{"compound": "GdMgCu2", "space_group": "Fm-3m", "method": "r2SCAN", "ΔEf [eV/atom]": -0.14}
{"compound": "Pd6In2B", "space_group": "P-3m1", "method": "r2SCAN", "ΔEf [eV/atom]": -0.50}
{"compound": "K2MnBr6", "space_group": "Fm-3m", "method": "PBE", "ΔEf [eV/atom]": -1.14}
{"compound": "LuB2C", "space_group": "Pbam", "method": "PBE", "ΔEf [eV/atom]": -0.53}
{"compound": "CaGaSiH", "space_group": "P-3m1", "method": "r2SCAN", "ΔEf [eV/atom]": -0.46}
{"compound": "PbLaO2(NO3)", "space_group": "Cm", "method": "vdW-DF-cx", "ΔEf [eV/atom]": -1.62}
{"compound": "PrIrGe", "space_group": "Pnma", "method": "PBE", "ΔEf [eV/atom]": -0.77}
{"compound": "Cs2TlTaS4", "space_group": "Cmc2_1", "method": "r²SCAN+rVV10", "ΔEf [eV/atom]": -1.26}